* NiAuIn3 (#156): r2SCAN+rVV10 bulk elastic modulus 100 GPa
* Rh3Ge2 (#164): r2SCAN bulk elastic modulus 193 GPa